Simulation summary

Formula  Symmetry  System  Method  Remark  Result
surface reaction HCOOH(ads) → HCO(ads) + OH(ads) on CH₂CHCH₂-covered Ru(0001) (2.9 CH₂CHCH₂ per nm²)  -  surface cell area 1.02 nm²  RPBE//rev-vdW-DF2  not checked against measurements; an adsorbed state may be short-lived  reaction energy at infinite separation of the adsorbed species 0.05 eV
the reaction Al(CH3)F* → Al(CH3)* + F* on Al/Rh-terminated RhAl(110) precovered with 6.9 Al(CH3) per nm²  -  1.01 nm² cell  harmonic transition-state theory on r²SCAN+rVV10//rev-vdW-DF2  the same calculation in rev-vdW-DF2 missed its lab check on clean surfaces' barriers; the surface itself rearranges; the layer rearranges into a higher form than its reference, and a lower one may exist; the saddle has no imaginary mode on a rigid slab  log10 of the site-normalized backward rate constant in s⁻¹ at unit coverages, 300 °C 1.1
bixbyite In2O3  Ia-3  Sn on In's site next to interstitial O, charge 0, spin 1/2, on the In site with 6 O at a mean 2.19 Å, about C1 symmetry, nucleus: In with 6 O at 2.13 to 2.31 Å, 3.17 Å from the atom with the most spin  PBEsol on HSE06 geometries  this charge is never the stable one; the isotropic part lacks core polarization  ¹¹⁵In isotropic hyperfine constant -57.5 MHz; anisotropic ¹¹⁵In hyperfine interaction constant b (A∥ = a + 2b) -1.06 MHz
unfunctionalized ZrN(100)  -  ordered monolayer of the amine C4H11N (R-NH2 → RNH2*, R = butyl), coverage 3.82 molecules nm⁻², 2 per surface cell  rev-vdW-DF2  this kind of calculation missed its lab check; such tilts were far too large  average chain tilt angle with respect to the surface normal 56.5 deg